Simulation summary

C1 In1 Ti2 Zr1 [P4/mmm] by r2SCAN meta-GGA => magnetic moment 0.2 Bohr magnetons per atom
Ti1 V8 W3 [P3m1] by r2SCAN meta-GGA => absorption cross section per unit volume of a small sphere in water from 400 to 700 nm 9.1 μm²/μm³, absorption cross section per unit volume of a small sphere in water from 700 to 1350 nm 2.8 μm²/μm³
As2 Ca1 Mn1 Pd1 [I-4m2] by r2SCAN meta-GGA => magnetic moment 0.8 Bohr magnetons per atom
Y10Sn3Sb3 [P-62m] by r2SCAN meta-GGA => L* 71, CIELAB a* 4, CIE 1976 b* coordinate -1, C*<sub>ab</sub> 4
Cl9 K1 Mn2 Rb3 [P-3m1] by HSE06 hybrid DFT => computed bandgap 0.0 eV
C1 Ca1 Cu2 O9 Ra4 [Amm2] by r2SCAN meta-GGA (remark: Its Cu is formally divalent, but has no moment here. Opposed spins weren't tried, and may lie lower and have a far wider gap, so this state and its values may be false) => electron DOS mass m<sub>de</sub> 2.1 m₀, electron effective density of states (Nc) at room temperature 7.5e+19 cm⁻³, gap to the next-higher conduction band 2.70 eV, valence-band hole effective mass 4.0 m₀, density-of-states mass m<sub>d</sub>* for holes 5.7 m₀, N<sub>v</sub> at room temperature 3.5e+20 cm⁻³
Ag1 C1 Hf3 [Cmcm] by r2SCAN meta-GGA => ⟨q<sub>Bader</sub>⟩(Hf) 1.39 e, ⟨q<sub>Bader</sub>⟩(Ag) -1.80 e, ⟨q<sub>Bader</sub>⟩(C) -2.37 e
Cs1 Mo4 O28 P7 [P-1] by r²SCAN+U => cesium electric field gradient (V<sub>zz</sub>) -5.31 ×10²¹ V/m², cesium electric field gradient (EFG) asymmetry parameter 0.96, abs(C<sub>Q</sub>) for Cs 0.440 MHz, highest nuclear quadrupole resonance frequency of cesium 0.085 MHz
Cr1 Pd12 Y3 [P4/mmm] by r2SCAN meta-GGA => Y 4d projected DOS at the Fermi level (states/eV per Y atom) 0.29, Cr 3d projected DOS at the Fermi level (states/eV per Cr atom) 1.38, Pd 4d projected DOS at the Fermi level (states/eV per Pd atom) 0.45
In1 Ir1 Mg1 Zr1 [F-43m] by r2SCAN meta-GGA => electron DOS mass m<sub>de</sub> 2.3 m₀, electron effective density of states (Nc) at room temperature 8.8e+19 cm⁻³, gap to the next-higher conduction band 0.87 eV, valence-band hole effective mass 0.72 m₀, density-of-states mass m<sub>d</sub>* for holes 2.9 m₀, N<sub>v</sub> at room temperature 1.2e+20 cm⁻³
ThCo [Cmcm] by r2SCAN meta-GGA => hyperbolic window width 0.00 eV, interband ε<sub>2</sub> averaged over 800–2500 nm 41
Nb1 Rh1 [Amm2] by r2SCAN meta-GGA => minimum Nb–Rh interatomic distance 2.69 Å
Ge4 Ni4 Sc1 Zr2 [Immm] by r2SCAN meta-GGA => density of states at the Fermi level 0.55 per eV per atom
Ge3 La3 Pd2 [Cmcm] by r2SCAN meta-GGA => ε′(633 nm) 4.3, imaginary part of the dielectric function at 633 nm 15
Cu1 Pt2 W1 [P4/mmm] by r2SCAN meta-GGA => ⟨q<sub>Bader</sub>⟩(W) 1.04 e, ⟨q<sub>Bader</sub>⟩(Pt) -0.67 e, ⟨q<sub>Bader</sub>⟩(Cu) 0.30 e
Ba1 Cu1 Se3 Y1 [P2<sub>1</sub>/m] by r²SCAN+rVV10 => energy above the ground-state hull 36 meV/atom, cohesive energy of the solid 4.96 eV per atom, calculated density 5.46 g/cm³
As1 N2 Se2 [C2/m] by r²SCAN+rVV10 => interband imaginary permittivity ε″ at 3 eV 11, interband imaginary permittivity ε″ at 5 eV 10
Hf1 Sc1 Sn4 [Amm2] by r2SCAN meta-GGA => shear modulus μ 47.3 GPa, modulus of elasticity 118 GPa, negative ratio of transverse to axial strain 0.25, calculated density 8.37 g/cm³, bulk modulus B 78.5 GPa, elastic anisotropy (universal index) 0.42
B4 Ce1 Fe3 O12 [R32] by HSE06 hybrid DFT => computed smallest direct band-gap energy E<sub>g</sub>,dir 2.33 eV
C26H32F2S2 [P-1] by r²SCAN+rVV10 => occupation n_2p per F atom 5.2, fluorine 2p band centre (filled states only, valence band top at zero) -6.71 eV
As3 Cd4 Cs1 [R-3m] by r²SCAN+rVV10 => cesium electric field gradient (V<sub>zz</sub>) -10.5 ×10²¹ V/m², cesium electric field gradient (EFG) asymmetry parameter 0.00, abs(C<sub>Q</sub>) for Cs 0.869 MHz, highest nuclear quadrupole resonance frequency of cesium 0.186 MHz
C16H38Br2N2O2 [P-1] by r²SCAN+rVV10 => occupation n_2p per C atom 3.0, carbon 2p band centre (filled states only, valence band top at zero) -4.53 eV, occupation n_1s per H atom 0.7, hydrogen 1s band centre (filled states only, valence band top at zero) -4.90 eV, occupation n_2p per O atom 5.0, oxygen 2p band centre (filled states only, valence band top at zero) -3.29 eV
Nb12 Sb3 Ta1 [Pmmm], 121Sb Mössbauer spectrum by r2SCAN meta-GGA => mean IS (vs. InSb) 3.14 mm/s
Cu2 Ni1 Sn1 [P4/mmm] by r2SCAN meta-GGA => interband imaginary permittivity ε″ at 0.5 eV 31, interband imaginary permittivity ε″ at 0.75 eV 14, interband imaginary permittivity ε″ at 1 eV 7.0, interband imaginary permittivity ε″ at 1.25 eV 9.2, interband imaginary permittivity ε″ at 1.5 eV 14, interband imaginary permittivity ε″ at 2 eV 13
K2GeBr2Cl2 [I4/mmm] by r²SCAN+rVV10 => abs(C<sub>Q</sub>) for Ge 3.58 MHz, highest nuclear quadrupole resonance frequency of germanium 0.596 MHz, bromine electric field gradient (V<sub>zz</sub>) 13.8 ×10²¹ V/m², bromine electric field gradient (EFG) asymmetry parameter 0.00, abs(C<sub>Q</sub>) for Br 103 MHz, highest nuclear quadrupole resonance frequency of bromine 51.3 MHz
LiCaAlH6 [P-31c] by r2SCAN meta-GGA => lithium electric field gradient (V<sub>zz</sub>) 0.016 ×10²¹ V/m², lithium electric field gradient (EFG) asymmetry parameter 0.00, abs(C<sub>Q</sub>) for Li 0.015 MHz, highest nuclear quadrupole resonance frequency of lithium 0.008 MHz, calcium electric field gradient (V<sub>zz</sub>) -0.74 ×10²¹ V/m², calcium electric field gradient (EFG) asymmetry parameter 0.00
La1 O1 Sn1 Te2 [P4/nmm] by r²SCAN+rVV10 => computed bandgap 0.0 eV
Ni5 Sb1 Zn1 [P4/mmm] by r2SCAN meta-GGA => C11 203 GPa, C12 124 GPa, C13 149 GPa, C33 239 GPa, C44 97.1 GPa, C66 94.0 GPa
C<sub>14</sub>H<sub>10</sub>BrF<sub>3</sub>O<sub>4</sub> [P-1] by r²SCAN+rVV10 => energy above the ground-state hull 256 meV/atom, cohesive energy of the solid 5.06 eV per atom, calculated density 1.91 g/cm³
Cd2 La1 Mg1 [Fm-3m] by r2SCAN meta-GGA => E<sub>form</sub> -0.4 eV per atom
Pt4 Si1 Sr2 Zn3 [P-4m2] by r2SCAN meta-GGA => ⟨q<sub>Bader</sub>⟩(Sr) 1.44 e, ⟨q<sub>Bader</sub>⟩(Pt) -1.19 e, ⟨q<sub>Bader</sub>⟩(Zn) 0.38 e, ⟨q<sub>Bader</sub>⟩(Si) 0.75 e
hollandite RbCr<sub>4</sub>O<sub>8</sub> by r²SCAN+U => (ρλ)_max (worst transport axis) 137 ×10⁻¹⁶ Ω m², spin polarization of the current 100 %